Crystal  Space group  Case  Theory  Remark  Result
(100)-oriented Cd3Te4Zn surface  #31  -  r2SCAN+rVV10  -  surface energy per unit area 0.35 J m⁻²
(11-23)-oriented Cs3Pd2 surface  #148  -  r2SCAN  perhaps lowered by a distortion  surface energy per unit area 0.15 J m⁻²
AuCK  #63  -  r2SCAN  -  average volume per atom 24.2 A^3/atom
Bi5O12Y3  #199  -  r2SCAN+U  -  D_calc 7.56 g/cm3; decomposition energy (negative if stable) 81 meV atom⁻¹
PbMg7Ga8Se12S8  P3m1  -  HSE06+D3  -  ΔH_f -1.06 eV atom⁻¹
(111)-oriented Br2Eu surface  #205  -  r2SCAN+rVV10  -  ionization potential 3.78 eV
NaLiLa4Co2O12  P-1  -  HSE06  -  computed band gap 1.80 eV
OSc6Sn2  #164  -  r2SCAN  -  compression modulus 85 GPa
Mn3Pd  #223  -  r2SCAN  -  average vacancy-set energy 1.33 eV
Lu5Pd2Cu  I4/mcm  (001) surface  r2SCAN  -  WF 3.63 eV
F40LiNi7TiY7  #1  -  r2SCAN+U  -  ΔH_f -3.47 eV atom⁻¹
Hf3O5(TeO3)  P-3  -  r2SCAN  -  G 61 GPa; Young's modulus E 148 GPa
B2Ni2Rb  #63  -  r2SCAN  -  G 34 GPa; Young's modulus E 87 GPa
(001)-oriented CrN3Ti2 surface  #71  slab: large  r2SCAN  -  ΔE_H* (r2SCAN) 0.08 eV
CeLaO2  #187  -  r2SCAN  -  D_calc 6.54 g/cm3; decomposition energy (negative if stable) 105 meV atom⁻¹; cohesive energy (E_coh) 6.37 eV atom⁻¹; density of states at the Fermi level 0.50 per eV per atom
B2GeMo2  #119  -  r2SCAN  -  G 128 GPa; Young's modulus E 319 GPa
BaMgO2  #152  -  r2SCAN+rVV10  -  average volume per atom 16.8 A^3/atom
(100)-oriented EuO3Ti surface  #140  -  learned potential, on a structure that it relaxed and DFT didn't  -  OH adsorption energy E_ads by machine-learned force field (MLFF-optimised geometry, not re-optimised with DFT) -1.02 eV
(211)-oriented BiCu2O4 surface  #88  -  PBEsol  -  surface energy per unit area 0.78 J m⁻²
As2P9  #15  -  the study of doping limits (r2SCAN+rVV10, against HSE06's band edges)  -  p-type pinning energy relative to the VBM -0.04 eV; n-type pinning energy below the CBM -0.17 eV
Ta5Al2C4N4  P-3m1  (0001) surface  r2SCAN  -  surface energy per unit area 0.25 J m⁻²
Al4Be2Ga2O11  #15  -  PBEsol  -  ΔH_f -2.65 eV atom⁻¹
LaPt2Al  P63/mmc  -  r2SCAN  -  average volume per atom 20.8 A^3/atom
Hf3Bi2N2  R-3m  -  r2SCAN  -  average volume per atom 18.7 A^3/atom